ordered Hf₀.₅Zr₀.₅O₂ in Pc, complex of N on the O site and Y on the Hf site, polar orthorhombic phase, Hf and Zr in alternate (001) planes, charge +3, spin 1/2, on the O site with 2 Hf and 1 Zr at a mean 2.11 Å, about C1 symmetry, nucleus: Y with 7 O at 2.09 to 2.77 Å and 1 N at 2.34 Å, part of the defect, 2.34 Å from the atom with the most spin; hybrid DFT (HSE06) (remark: the isotropic part lacks core polarization); smallest-magnitude principal component of A(⁸⁹Y): -0.40 MHz; yttrium-89 principal hyperfine coupling of intermediate magnitude: -0.52 MHz; yttrium-89 principal hyperfine coupling of greatest magnitude: -9.99 MHz
alpha-Al2O3 in R-3c, Y on Al's site next to interstitial H, charge 0, spin 1/2, about C1 symmetry, nucleus: Y with 6 O at 2.06 to 2.29 Å, part of the defect, 2.78 Å from the atom with the most spin; hybrid DFT (HSE06) (remark: this charge is never the stable one; the isotropic part lacks core polarization); smallest-magnitude principal component of A(⁸⁹Y): 2.04 MHz; yttrium-89 principal hyperfine coupling of intermediate magnitude: 2.15 MHz; yttrium-89 principal hyperfine coupling of greatest magnitude: 2.30 MHz
bixbyite yttrium sesquioxide, complex of Hf on the Y site and an Y vacancy defect, charge -1, spin 1/2, on the Y site with 6 O at a mean 2.28 Å and the Y site with 6 O at a mean 2.28 Å, about C1 symmetry, nucleus: Y with 6 O at 2.23 to 2.32 Å, 2.3 Å from the atom with the most spin; hybrid DFT (HSE06) (remark: this charge is never the stable one; the isotropic part lacks core polarization); smallest-magnitude principal component of A(⁸⁹Y): 5.65 MHz; yttrium-89 principal hyperfine coupling of intermediate magnitude: 6.78 MHz; yttrium-89 principal hyperfine coupling of greatest magnitude: 7.07 MHz
alpha-quartz germanium(IV) oxide, complex of Y on the Ge site and Y on the Ge site, charge -1, spin 1/2, about C1 symmetry, nucleus: Y with 6 O at 2.10 to 2.91 Å, part of the defect, 6.58 Å from the atom with the most spin; hybrid DFT (HSE06) (remark: this charge is never the stable one; the isotropic part lacks core polarization); smallest-magnitude principal component of A(⁸⁹Y): 0.01 MHz; yttrium-89 principal hyperfine coupling of intermediate magnitude: 0.03 MHz; yttrium-89 principal hyperfine coupling of greatest magnitude: 0.05 MHz